Calculated properties

formula & system & method & remark & log10 of the reactive sticking coefficient at 300 °C, neglecting site blocking by the layer \\
\hline
reaction Rh(C2H4)2(Cp)* → Rh(cyclo[CCHCHCHCH])(C2H4)2* + H* on Rh(111) precovered with 3.8 NH per nm² & 1.57 nm² surface supercell & harmonic transition-state theory on optB88-vdW//rev-vdW-DF2 & the same calculation in rev-vdW-DF2 missed its lab check on clean surfaces' barriers; any barrier to entering the layer is left out; may be too fast, as any rise to the separated fragments isn't counted & -0.9 \\
NH₃* → NH₂* + H* on Mo(110) precovered with 1.7 C₆H₆/nm² & 1.75 nm² surface supercell & harmonic transition-state theory on rev-vdW-DF2 & this method missed its lab check on clean surfaces' barriers; any barrier to entering the layer is left out & -0.6 \\
the reaction Ru(CH2CHCHCH2)(PhEt)* → Ru(CH2CHCHCH2)* + PhEt* on Ru(0001) precovered with 7.5 NH per nm² & 1.59 nm² cell, PhEt: ethylbenzene & harmonic transition-state theory on RPBE//rev-vdW-DF2 & the saddle is mainly another motion than the bond's breaking; may be too fast, as any rise to the separated fragments isn't counted & -31.8 \\